| Crystal | Space group | Case | Method | Quadrupole coupling eQVzz/h of ²⁷Al [MHz] | Net spin on the atom (in its Voronoi cell) [electrons] |
|---|---|---|---|---|---|
| wurtzite AlN | P63mc | Sr on Al's site, charge 0, spin 1/2, about Cs symmetry, nucleus: Al with 4 N at 1.87 to 1.90 Å, 4.48 Å from the atom with the most spin, mean of 2 alike | r2SCAN on HSE06 geometries | -2.68 | 0.005 |